With SevenNet-l3i5 (machine-learned potential), we obtain for the neutral point defect V_Pt (site 5 of 5) in TaNbPt14 (P4/mmm) (32-atom cell, from the pure elements) a formation energy of 1.07 eV.
Calculations on the neutral point defect V_Ag in Ag2TcI6 (R-3) (36-atom cell, from the pure elements) with rVV10 yield a formation energy of 0.40 eV.
Calculations on the (010) surface of CaZnAs (C2/m) (8.4 Å film) with r²SCAN+rVV10 yield an electron affinity of 2.74 eV.
Calculations on Y4IrAg3(110) (P4/mmm) (4.9 Å film) with GGA-PBEsol yield a surface energy of 1.05 J/m².
Calculations on Li2Hf3ZrN6 (Cm) with SCAN (remark: doubtful: it includes the strain energy of another functional's geometry) yield an energy of mixing from LiHf2N3 and LiZr2N3 in the P-3m1 structure of 1.938 meV/atom.
Calculations on Au substituting for Co (next to 6 Co and 6 Ru) in Ru2IrCo2 (R3m) (25% Au) with GGA-PBEsol yield a density of states within about 0.4 eV of the Fermi level of 1.257 states/eV per atom, a spin polarisation near the Fermi level of -6.67 % and a largest spin moment on one atom of 1.263 μB.
Calculations on Au2Zn3(100) (Fdd2) (4.6 Å film) with r²SCAN+D4 (remark: doubtful) yield a work function of 4.57 eV.
With GGA-PBEsol, we obtain for RbNa2SbO4(100) (I-42m) (14.9 Å film) an electron affinity of 3.99 eV.
Calculations on the (11-20) surface of BaCaCu2Si2 (P-3m1) (8.2 Å film) with r²SCAN yield a work function of 3.37 eV.
Calculations on Fe12B5Si (Immm) with r²SCAN yield a lattice constant a of 6.553 Å, a lattice constant b of 6.831 Å and a lattice constant c of 7.776 Å.
Calculations on Mg4Zr4PdAu3In4 (P-43m) with GGA-PBEsol yield a reflectance at 589 nm of 46.24 %, a refractive index at 589 nm of 3.309, an extinction coefficient at 589 nm of 2.460, a refractive index at 193 nm of 1.077 and an extinction coefficient at 193 nm of 2.501.
With GGA-PBEsol, we obtain for the point defect Sb_Se (site 6 of 8) in a sheet of HfPt4S2Se8 (1 in 16) (remark: doubtful: the cells may differ in a second way, such as a distortion that only some of them made, so their differences needn't come from the stated change) a substitution energy of 0.49 eV.
With HSE, we obtain for Sr3InAlSi2(010) (Imm2) (4.8 Å film) a work function of 2.41 eV.
With r²SCAN, we obtain for the point defect Si_In in InGa3P3Sb (Pm) (1 in 4) a lattice constant a of 7.006 Å, a lattice constant b of 4.047 Å, a lattice constant c of 6.990 Å, a mean distance from the doped site to its 4 nearest neighbours of 2.364 Å and a change in volume per atom of -1.370 %.
With r²SCAN, we obtain for the neutral point defect V_Br in Ba2AuO2Br (R-3m) (24-atom cell, from the pure elements) a formation energy of 4.58 eV.
With HSE, we obtain for the (110) surface of Ta5W3 (P4/mmm) (4.6 Å film) a work function of 4.74 eV.
Calculations on AgCu5 (Amm2) with BEEF-vdW yield a density of states within about 0.2 eV of the Fermi level of 0.307 states/eV per atom.
Calculations on a neutral Ti vacancy (site 2 of 4) in WTi8CrC10 (C2/m) (40-atom cell, from the pure elements) with optB88-vdW (remark: doubtful: it includes the strain energy of another functional's geometry) yield a formation energy of 8.55 eV.
Calculations on the neutral point defect V_As (3-fold site) in Sr3Cu4As4 (P-3m1) (33-atom cell, from the pure elements) with SOGGA (remark: doubtful: it includes the strain energy of another functional's geometry) yield a formation energy of 3.56 eV.
Calculations on the point defect Sn_Ga in Zr5Co2Ga (I4/mcm) (1 in 4) with PET-OMat-S (machine-learned potential) yield a substitution energy of -0.02 eV.
With HSE, we obtain for HfLi2Au2Hg (Cm) a theoretical band gap of 0.00 eV.
With rev-vdW-DF2, we obtain for Hf2Ta2Te3SSe4 (Cm) a volume of 24.9 Å³ per atom.
Calculations on the point defect Cl_Te (site 1 of 5) in Hf3ZrSe3Te5 (P3m1) (1 in 20) with r²SCAN+D3(BJ) yield a substitution energy of -1.17 eV.
With HSE, we obtain for Fe3Si4(010) (C2/m) (9.0 Å film) a work function of 4.50 eV.
With r²SCAN+D3(BJ)-ATM, we obtain for CaMg3Cu3(0001) (P6_3/m) (10.6 Å film) a density of states within about 0.2 eV of the Fermi level of 0.409 states/eV per atom.
With GGA-PBEsol, we obtain for Nb2Ru (P-3m1) a volume of 16.0 Å³ per atom.
With r²SCAN, we obtain for ZrTi2Pt9 (P4/mmm) a lattice constant a of 3.957 Å and a lattice constant c of 11.86 Å.
With GGA-PBEsol, we obtain for Ga substituting for Sn in WSnO4 (P213) (1 in 4) a net spin moment of the cell of 0.999 μB and a largest spin moment on one atom of 0.428 μB.
With GGA-PBEsol, we obtain for Sr4CdCuP2As2 (Cm) a volume of 26.3 Å³ per atom.
With r²SCAN, we obtain for ZrTiSi4 (P-1) a lattice constant a of 5.116 Å, a lattice constant b of 5.122 Å, a lattice constant c of 7.365 Å, a density of 4.464 g/cm³, a mean distance to the nearest neighbour of 2.508 Å and a shortest distance between two atoms of 2.383 Å.
With r²SCAN+SOC, we obtain for the point defect As_Si in anticotunnite Mg2Si (1 in 16) a density of states within about 0.4 eV of the Fermi level of 0.147 states/eV per atom.
With DFT-LDA, we obtain for the point defect Te_P in AsP (R-3m) (1 in 26) a density of states within about 0.4 eV of the Fermi level of 0.224 states/eV per atom.